First-principles data

transition-state theory on r2SCAN+rVV10 with RPBE's prefactor predicts that the isolated Ag adatom on Co(0001) at an A step (square microfacet) (remark: this method missed its lab check on barriers) has a rate per path of descending the step by a hop (25 °C) of 220 s⁻¹, a rate per path of descending the step by a hop (100 °C) of 19000 s⁻¹, a rate per path of descending the step by a hop (250 °C) of 3e+06 s⁻¹ and a rate per path of descending the step by a hop (400 °C) of 5.1e+07 s⁻¹.
transition-state theory on r2SCAN+rVV10 with PBEsol's prefactor predicts that one adsorbed Rh atom at a B-type step (triangular microfacet) of Rh(111) with an alternating Rh–Si step edge (remark: this method missed its lab check on barriers; the slab's magnetism may be an artefact; the added element's arrangement is assumed) has a rate per path of descending the step by a hop (25 °C) of 6.4e+06 s⁻¹, a rate per path of descending the step by a hop (100 °C) of 8e+07 s⁻¹, a rate per path of descending the step by a hop (250 °C) of 1.4e+09 s⁻¹ and a rate per path of descending the step by a hop (400 °C) of 7.1e+09 s⁻¹.
transition-state theory on RPBE with PBEsol's prefactor gives stepped Cu(100) with a single Cu adatom and a close-packed step having Ta at every second edge position (remark: the same calculation in r2SCAN+rVV10 missed its lab check on barriers; the added element's arrangement is assumed) a rate per path of descending the step by a hop (25 °C) of 48000 s⁻¹, a rate per path of descending the step by a hop (100 °C) of 1.9e+06 s⁻¹, a rate per path of descending the step by a hop (250 °C) of 1.2e+08 s⁻¹ and a rate per path of descending the step by a hop (400 °C) of 1.2e+09 s⁻¹.
transition-state theory on r2SCAN+rVV10 gives a single Ir adatom at an A step (with a square microfacet), with Zn in every second site of its edge, of Ir(111) (remark: this method missed its lab check on barriers; the adatom is metastable, as it's lower once it enters or rearranges the surface; the added element's arrangement is assumed) a rate per path of descending the step by a hop (25 °C) of 1e-06 s⁻¹, a rate per path of descending the step by a hop (100 °C) of 0.0053 s⁻¹, a rate per path of descending the step by a hop (250 °C) of 88 s⁻¹ and a rate per path of descending the step by a hop (400 °C) of 19000 s⁻¹.
transition-state theory on r2SCAN+rVV10 gives a single Mo adatom at a close-packed step, with Zn in every second site of its edge, of Mo(110) (remark: this method missed its lab check on barriers; the adatom is metastable, as it's lower once it enters or rearranges the surface; the slab's magnetism may be an artefact; the added element's arrangement is assumed) a rate per path of descending the step by a hop (25 °C) of 2e-21 s⁻¹, a rate per path of descending the step by a hop (100 °C) of 1.1e-14 s⁻¹, a rate per path of descending the step by a hop (250 °C) of 5.3e-07 s⁻¹ and a rate per path of descending the step by a hop (400 °C) of 0.0095 s⁻¹.
transition-state theory on PBEsol gives a Ru monomer at a triangular-microfacet B step of Ru(0001) with every third edge atom replaced by W (remark: the same calculation in r2SCAN+rVV10 missed its lab check on barriers; the added element's arrangement is assumed) a rate per path of descending the step by a hop (25 °C) of 0.14 s⁻¹, a rate per path of descending the step by a hop (100 °C) of 66 s⁻¹, a rate per path of descending the step by a hop (250 °C) of 74000 s⁻¹ and a rate per path of descending the step by a hop (400 °C) of 3.6e+06 s⁻¹.
transition-state theory on r2SCAN+rVV10 predicts that the isolated Ru adatom on Ag(111) at an A step (square microfacet) (remark: this method missed its lab check on barriers; the adatom is metastable, as it's lower once it enters or rearranges the surface) has a rate per path of descending the step by a hop (25 °C) of 15 s⁻¹, a rate per path of descending the step by a hop (100 °C) of 2600 s⁻¹, a rate per path of descending the step by a hop (250 °C) of 920000 s⁻¹ and a rate per path of descending the step by a hop (400 °C) of 2.4e+07 s⁻¹.
transition-state theory on r2SCAN+rVV10 with PBEsol's prefactor gives the isolated Cu adatom on Pt(111) at an A step (square microfacet) (remark: this method missed its lab check on barriers; the slab's magnetism may be an artefact) a rate per path of descending the step by a hop (25 °C) of 5.6e+06 s⁻¹, a rate per path of descending the step by a hop (100 °C) of 7.7e+07 s⁻¹, a rate per path of descending the step by a hop (250 °C) of 1.5e+09 s⁻¹ and a rate per path of descending the step by a hop (400 °C) of 7.8e+09 s⁻¹.